formula & symmetry & method & electron effective mass [m_e] \\
\hline
trigonal Ti$_{3}$Sr$_{2}$BaO$_{9}$ & P$\bar{3}$m1 & GGA-PBEsol & 0.55 \\
CdI2-type MgCl$_{2}$ & - & r2SCAN+D3(BJ) & 0.38 \\